{"compound": "monoclinic Sr2LaNbO6", "space_group": "C2/m", "method": "PBEsol", "mh* (harmonic average over directions) [mₑ]": 3.280, "Hill-averaged shear modulus GH [GPa]": 46.46, "E_Hill [GPa]": 124.7, "Poisson's ratio (Hill)": 0.342, "longitudinal sound velocity vl (polycrystalline) [km s⁻¹]": 5.884}
{"compound": "rhombohedral HgSc4As4S", "space_group": "R3m", "method": "r²SCAN", "remark": "doubtful: two programs disagree under PBEsol", "mh* (harmonic average over directions) [mₑ]": 2.642}
{"compound": "monoclinic YSAt", "space_group": "P21/m", "method": "r²SCAN+D3(BJ)+SOC", "mh* (harmonic average over directions) [mₑ]": 0.501}
{"compound": "monoclinic MgCdSi2Sb2P2", "space_group": "C2", "method": "PBEsol+D3(BJ)", "mh* (harmonic average over directions) [mₑ]": 0.208, "mixing enthalpy with respect to I-4 MgCdSi2P4 and I-4 MgCdSi2Sb4 [meV/atom]": 42.16}
{"compound": "trigonal Sc2CF2", "space_group": "P-3m1", "method": "r²SCAN+SOC", "remark": "doubtful", "mh* (harmonic average over directions) [mₑ]": 1.091}
{"compound": "tetragonal BeZnS2", "space_group": "P-4m2", "method": "PBEsol", "mh* (harmonic average over directions) [mₑ]": 0.433, "Hill-averaged shear modulus GH [GPa]": 46.57, "E_Hill [GPa]": 118.7, "elastic stiffness constant C11 [GPa]": 157.6, "elastic stiffness constant C12 [GPa]": 36.24}
{"compound": "tetragonal GaAl2P2Sb", "space_group": "I-4m2", "method": "LDA", "mh* (harmonic average over directions) [mₑ]": 0.214}
{"compound": "orthorhombic SrMgZn2HF7", "space_group": "Amm2", "method": "GLLB-SC", "remark": "doubtful", "mh* (harmonic average over directions) [mₑ]": 1.934}
{"compound": "Al2AsSb", "space_group": "Pmn21", "method": "r²SCAN", "mh* (harmonic average over directions) [mₑ]": 0.337}
{"compound": "rhombohedral CdPbO3", "space_group": "R-3", "method": "r²SCAN", "remark": "doubtful: the gap is so narrow that the bands may be inverted", "mh* (harmonic average over directions) [mₑ]": 1.985}
{"compound": "monoclinic GaPS2Se2", "space_group": "C2", "method": "WC", "mh* (harmonic average over directions) [mₑ]": 0.602}
{"compound": "monoclinic As3PS6", "space_group": "P21", "method": "r²SCAN+D3(BJ)", "remark": "doubtful", "mh* (harmonic average over directions) [mₑ]": 1.153}